{"formula": "(0 0 1)-oriented ZnWO4 surface", "sg": "P2/c, No. 13", "case": "10.0 Å thick layer", "xc": "HSE06@PBE", "calculated bandgap [eV]": 5.06}
{"formula": "(0 0 1)-oriented monoclinic HfO2 surface", "case": "7.9 Å thick layer", "experiment": "bulk HfO2 (monoclinic, P21/c): band gap 5.8 eV", "xc": "HSE06@PBE", "calculated bandgap [eV]": 6.07}
{"formula": "HfTiS2Se2", "sg": "P2/m, No. 10", "xc": "LDA", "calculated bandgap [eV]": 0.00}
{"formula": "(0 1 0)-oriented ordered Sc0.8Al0.2N surface", "sg": "Immm, No. 71", "case": "8.9 Å thick layer", "xc": "HSE03", "calculated bandgap [eV]": 1.24}
{"formula": "(1 1 0)-oriented MnAu2Al surface", "sg": "Fm-3m, No. 225", "case": "8.9 Å thick layer", "xc": "PBE", "calculated bandgap [eV]": 0.00}
{"formula": "Zr2Se3S3", "sg": "Pm", "xc": "PBE0@PBE", "calculated bandgap [eV]": 1.89}
{"formula": "SrMgHfTiO6", "sg": "Pmm2, No. 25", "xc": "PBEsol", "calculated bandgap [eV]": 2.67}
{"formula": "(1 0 0)-oriented Mg3F2Br4 surface", "sg": "I4/mmm, No. 139", "case": "15.4 Å thick layer", "xc": "WC", "calculated bandgap [eV]": 3.63}
{"formula": "(1 1 0)-oriented zinc-blende GaN surface", "case": "11.1 Å thick layer", "experiment": "bulk GaN (cubic, F-43m): band gap 3.3 eV", "xc": "LDA", "calculated bandgap [eV]": 1.52}
{"formula": "Zn2Hg2S3Se", "sg": "Pmm2, No. 25", "xc": "r2SCAN", "calculated bandgap [eV]": 0.76}
{"formula": "WSi2", "sg": "Fmmm, No. 69", "experiment": "WSi2 (hexagonal, P6222): band gap 0.4 eV (film, thermal gap from intrinsic region above 800 K, metastable phase, sheet resistivity vs temperature)", "xc": "PBE", "calculated bandgap [eV]": 0.00}
{"formula": "(10-10)-oriented wurtzite AlN surface", "case": "16.1 Å thick layer", "experiment": "bulk AlN (wurtzite, P63mc): band gap 6.2 eV (300 K, direct)", "xc": "HSE06@PBE", "calculated bandgap [eV]": 4.06}
{"formula": "SnGeSi2C4", "sg": "Pm", "xc": "HSE06@PBE", "calculated bandgap [eV]": 1.75}
{"formula": "ordered Mg0.5Zn0.5O", "sg": "P4/mmm, No. 123", "experiment": "Mg0.5Zn0.5O (alloy): band gap 4.5 eV (film, metastable solid solution)", "xc": "HSE06@PBE", "calculated bandgap [eV]": 3.50}
{"formula": "(1 0 0)-oriented MnFe5 surface", "sg": "P2/m, No. 10", "case": "7.2 Å thick layer", "xc": "r2SCAN", "calculated bandgap [eV]": 0.00}
{"formula": "NbRh", "case": "(110) thin film, approx. thickness 8 Å, Ir instead of the outermost Rh", "xc": "PBEsol", "calculated bandgap [eV]": 0.00}